| compound | symmetry | method | plasma frequency [eV] | rms Fermi velocity √⟨v_F²⟩ [×10⁶ m/s] | spin-summed density of states at the Fermi energy [per eV per atom] | total e–ph coupling constant | transport e-ph coupling strength (λtr) | phonon energy at which the cumulative transport electron-phonon coupling reaches half its total [meV] |
|---|---|---|---|---|---|---|---|---|
| Zr3InN | Cmcm | r²SCAN | 3.6 | 0.44 | 0.46 | 0.34 | 0.37 | 19 |